{"formula": "diamond cubic elemental silicon", "sg": "No. 227", "case": "substitutional Zn dopant complexed with a substitutional Ge dopant (Zn_Si–Ge_Si), charge +1, spin 3/2, about C3v symmetry, nucleus: Si with 4 Si at 2.36 Å, 6.01 Å from the atom with the most spin, mean of 3 alike", "xc": "DD-PBE0 on HSE06 geometries", "remark": "the ground state is unsure; probably depends on the cell's size; sensitive to the k-mesh; the isotropic part lacks core polarization", "Fermi-contact hyperfine coupling a for silicon-29 [MHz]": -2.60, "silicon-29 dipolar hyperfine coupling constant (A∥ − A_iso)/2 [MHz]": -1.48}